tetragonal Ag₅Zn [#123] was studied in PET-OMAD-S (machine-learned potential), where its elastic modulus C44 equals 53.89 GPa, its VRH Poisson's ratio equals 0.347, its speed of sound (longitudinal, polycrystalline) equals 3.982 km s⁻¹, its polycrystalline transverse sound velocity equals 1.929 km s⁻¹ and its elastic Debye temperature θ_D equals 255.6 K.
Within PET-OMat-S (machine-learned potential), tetragonal CuCa₂Sr [#99] is found to have an elastic modulus C44 of 12.10 GPa, a VRH Poisson's ratio of 0.271, a speed of sound (longitudinal, polycrystalline) of 3.497 km s⁻¹, a polycrystalline transverse sound velocity of 1.960 km s⁻¹ and an elastic Debye temperature θ_D of 200.1 K.
Within Stillinger-Weber (force field), rhombohedral Cd₅HgS₄Te₂ [#146] is found to have an elastic modulus C44 of 26.64 GPa, a VRH Poisson's ratio of 0.279, a speed of sound (longitudinal, polycrystalline) of 4.005 km s⁻¹, a polycrystalline transverse sound velocity of 2.219 km s⁻¹ and an elastic Debye temperature θ_D of 243.4 K.
Ga2AlN2P [P3m1] was studied in MACE-MPA-0 (machine-learned potential), where its elastic modulus C44 equals 51.53 GPa, its VRH Poisson's ratio equals 0.286, its estimated Vickers hardness (empirical correlation) equals 8.340 GPa, its speed of sound (longitudinal, polycrystalline) equals 6.430 km s⁻¹, its polycrystalline transverse sound velocity equals 3.520 km s⁻¹ and its elastic Debye temperature θ_D equals 484.9 K.
IrCd2 [Fm-3m] was studied in PBEsol, where its elastic modulus C44 equals 25.00 GPa, its VRH Poisson's ratio equals 0.395, its speed of sound (longitudinal, polycrystalline) equals 3.576 km s⁻¹, its polycrystalline transverse sound velocity equals 1.492 km s⁻¹ and its elastic Debye temperature θ_D equals 182.8 K.
hexagonal Zn₃Rh₂PtZr₃ [#189] was studied in PET-OMat-S (machine-learned potential), where its elastic modulus C44 equals 53.52 GPa, its VRH Poisson's ratio equals 0.370, its speed of sound (longitudinal, polycrystalline) equals 4.543 km s⁻¹, its polycrystalline transverse sound velocity equals 2.061 km s⁻¹ and its elastic Debye temperature θ_D equals 267.5 K.
trigonal RhBaPO₆ [#149] was studied in optPBE-vdW, where its elastic modulus C44 equals 36.90 GPa, its highest spin magnetic moment among all atomic sites equals 0.960 μ_B, its VRH Poisson's ratio equals 0.324, its speed of sound (longitudinal, polycrystalline) equals 5.861 km s⁻¹, its polycrystalline transverse sound velocity equals 2.993 km s⁻¹ and its elastic Debye temperature θ_D equals 416.4 K.
Within PET-MAD-S 1.6 (machine-learned potential), hexagonal Ta₃Te₄ [#176] is found to have an elastic modulus C44 of 61.09 GPa, a VRH Poisson's ratio of 0.242, a speed of sound (longitudinal, polycrystalline) of 3.449 km s⁻¹, a polycrystalline transverse sound velocity of 2.011 km s⁻¹ and an elastic Debye temperature θ_D of 224.5 K.
Within MACE-MPA-0 (machine-learned potential), tetragonal Y₂SiS [#141] is found to have an elastic modulus C44 of 28.22 GPa, a VRH Poisson's ratio of 0.249, a speed of sound (longitudinal, polycrystalline) of 5.736 km s⁻¹, a polycrystalline transverse sound velocity of 3.315 km s⁻¹ and an elastic Debye temperature θ_D of 383.7 K.
Within MACE-MPA-0 (machine-learned potential), trigonal CrHfC [#156] is found to have an elastic modulus C44 of 60.23 GPa, a VRH Poisson's ratio of 0.304, a speed of sound (longitudinal, polycrystalline) of 5.070 km s⁻¹, a polycrystalline transverse sound velocity of 2.689 km s⁻¹ and an elastic Debye temperature θ_D of 382.1 K.
rhombohedral ZnCd₃BeTe₅ [#160] was studied in PET-OMat-S (machine-learned potential), where its elastic modulus C44 equals 15.39 GPa, its VRH Poisson's ratio equals 0.314, its speed of sound (longitudinal, polycrystalline) equals 3.328 km s⁻¹, its polycrystalline transverse sound velocity equals 1.733 km s⁻¹ and its elastic Debye temperature θ_D equals 181.6 K.
tetragonal BeSiBi₂ [#122] was studied in PET-OMAD-S (machine-learned potential), where its elastic modulus C44 equals 36.73 GPa, its maximum zone-centre vibrational frequency of the computational cell equals 470.8 cm⁻¹, its VRH Poisson's ratio equals 0.269, its speed of sound (longitudinal, polycrystalline) equals 3.557 km s⁻¹, its polycrystalline transverse sound velocity equals 2.000 km s⁻¹ and its elastic Debye temperature θ_D equals 221.5 K.
hexagonal Hf₃CN₂ [#189] was studied in PET-OMAD-S (machine-learned potential), where its elastic modulus C44 equals 46.56 GPa, its VRH Poisson's ratio equals 0.308, its speed of sound (longitudinal, polycrystalline) equals 5.300 km s⁻¹, its polycrystalline transverse sound velocity equals 2.793 km s⁻¹ and its elastic Debye temperature θ_D equals 405.9 K.
Within Stillinger-Weber (force field), rhombohedral ZnCd₄S₂Te₃ [#160] is found to have an elastic modulus C44 of 23.23 GPa, a VRH Poisson's ratio of 0.286, a speed of sound (longitudinal, polycrystalline) of 3.852 km s⁻¹, a polycrystalline transverse sound velocity of 2.107 km s⁻¹ and an elastic Debye temperature θ_D of 227.8 K.
Within PET-OMAD-S (machine-learned potential), tetragonal CuPt₂Hf [#139] is found to have an elastic modulus C44 of 103.3 GPa, a VRH Poisson's ratio of 0.328, a speed of sound (longitudinal, polycrystalline) of 4.285 km s⁻¹, a polycrystalline transverse sound velocity of 2.168 km s⁻¹ and an elastic Debye temperature θ_D of 292.2 K.
Within r²SCAN, half-Heusler SnCoTa is found to have an elastic modulus C44 of 83.01 GPa, a VRH Poisson's ratio of 0.277, a speed of sound (longitudinal, polycrystalline) of 5.175 km s⁻¹, a polycrystalline transverse sound velocity of 2.875 km s⁻¹ and an elastic Debye temperature θ_D of 368.6 K.